Calculated properties

Q: What does LAK on r2SCAN geometries give for an O atom (bonded to 2 In and 2 Ga; to 2 In and 1 Ga without the defect; 3.62 Å from the defect) at interstitial H (charge +1; as a hydroxyl; nearest metals Ga at 2.4 Å, In at 2.6 Å, Ga at 2.9 Å, In at 2.9 Å and In at 3.1 Å) in amorphous In-Ga-O with In:Ga = 2:1 (remark: such values missed their lab check; a learned potential made the glass)?
A: The ¹⁷O QCC (C_Q) is -3.47 MHz.